Simulation summary

r2SCAN predicts that Cs2MgH4 (I4/mmm) has a mean ΔE for complete H2 loss of 1.16 eV per molecule and a total releasable H2 content by weight of 1.37 %.
r2SCAN predicts that TaNbO4 (C2/m) has a bulk modulus K of 188 GPa.